Calculated properties

With r²SCAN+SOC, we obtain for the (100) surface of NbWMo4 (Cmm2) (6.3 Å film) (remark: doubtful: it includes the strain energy of another functional's geometry) a surface energy of 3.5 J/m².
With HISS, we obtain for ZrGeO4 (P4/nbm) a calculated band gap of 6.4 eV.
With DFT (r2SCAN), we obtain for the Ni-Cu-Al compound NiCuAl3 (P3m1) a lattice constant a of 4.064 Å and a lattice constant c of 4.883 Å.
With hybrid DFT (HSE06), we obtain for the (11-20) facet of Ag-Cu compound Ag6Cu (R-3m) (4.3 Å thick layer) (remark: doubtful) a density of states within about 0.2 eV of the Fermi level of 0.335 states/eV per atom.
Calculations on NaLi2Lu3Rh3Sb3 (Imm2) with PBE0+SOC yield a calculated band gap of 1.4 eV.
Calculations on CdGeTeO6 (11-20) (P312) (7.6 Å thick layer) with HISS yield a calculated band gap of 3.2 eV.
Calculations on the (001) surface of TiPSe (Immm) (12.0 Å film) with hybrid DFT (HSE06) yield a calculated band gap of 0.0 eV.
Calculations on strontium tin iodide (Sr2SnI6) (R-3m) with HSE06+D3(BJ) yield a calculated widest gap near the Fermi level of 2.481 eV and a calculated gap between filled and empty levels of 2.481 eV.
Calculations on the (100) facet of silver tin manganese telluride (AgSnMnTe3) (P21/m) (15.1 Å thick layer) with hybrid DFT (HSE06) yield a density of states within about 0.2 eV of the Fermi level of 0.238 states/eV per atom, a spin polarisation near the Fermi level of 82.04 % and a largest spin moment on one atom of 4.356 μB.
Calculations on the Nb-Ta-Mo compound NbTa4Mo (P-1) with DFT (PBEsol) yield a volume of 17 Å³ per atom.
Calculations on sulfur at the chlorine position (site 2 of 2) in sodium calcium lead chloride (Na2CaPbCl6) (R3) (1/18 substitution) with hybrid DFT (HSE06) yield a lattice constant a of 7.134 Å, a lattice constant c of 19.16 Å, a mean distance from the doped site to its 4 nearest neighbours of 2.938 Å and a change in volume per atom of 0.659 %.
Calculations on H substituting for O (site 2 of 3) in BaSrAl4O8 (Imm2) (12.5% H) with DFT (r2SCAN) yield a lattice constant a of 8.409 Å, a lattice constant b of 9.143 Å, a lattice constant c of 5.208 Å, a mean distance from the doped site to its 2 nearest neighbours of 1.771 Å and a change in volume per atom of 3.453 %.
With DFT (r2SCAN), we obtain for a neutral vacant cadmium site (site 2 of 3) in magnesium cadmium zinc oxide (Mg3Cd4ZnO8) (Pmm2) (32-atom simulation cell) (remark: doubtful: the moment doesn't fit the electron count, so bands are partly filled on this k-mesh) a net spin moment of the cell of 1.75 μB and a largest spin moment on one atom of 0.246 μB.
Calculations on Co substituting for Ru in Ba3SrRu2O9 (P-3m1) (1 in 6) with DFT (PBEsol) (remark: doubtful) yield a density of states within about 0.4 eV of the Fermi level of 0.374 states/eV per atom, a spin polarisation near the Fermi level of 1.57 %, a net spin moment of the cell of 3.574 μB and a largest spin moment on one atom of 1.161 μB.
With DFT (r2SCAN), we obtain for bismuth at the calcium position in calcium cobalt fluoride (CaCoF5) (C2/c) (1/4 substitution) (remark: not the ground state) a lattice constant a of 9.006 Å, a lattice constant b of 6.535 Å, a lattice constant c of 7.599 Å, a mean distance from the doped site to its 7 nearest neighbours of 2.323 Å and a change in volume per atom of 1.725 %.
With r²SCAN+D3(BJ)-ATM, we obtain for Sb substituting for Te (4-fold site) in BaMgTe2O7 (Ama2) (1 in 12) a net spin moment of the cell of 1 μB and a largest spin moment on one atom of 0.150 μB.